Calculated properties

reduced-density amorphous InGaZnO$_4$ (ρ = 4.75 g cm⁻³), O atom (neighbours Zn at 1.94 Å (which has 4 O), Zn at 1.95 Å (4 O), Zn at 2.04 Å (4 O), In at 2.23 Å (3 O); 3.5 Å from the defect) at an O vacancy holding one H (charge -1; as H on metal; the missing O was bonded to 1 In, 1 Ga and 1 Zn; nearest metals In at 1.7 Å, Zn at 1.8 Å, Ga at 2.3 Å, In at 3.7 Å and In at 4.2 Å); LAK on r²SCAN geometries (remark: such values missed their lab check; a learned potential made the glass; metals trap two of the electrons, and in HSE06 such forms are almost never as stable as charge +1); oxygen-17 quadrupolar coupling C_Q -1.98 MHz; electric field gradient asymmetry parameter 0.24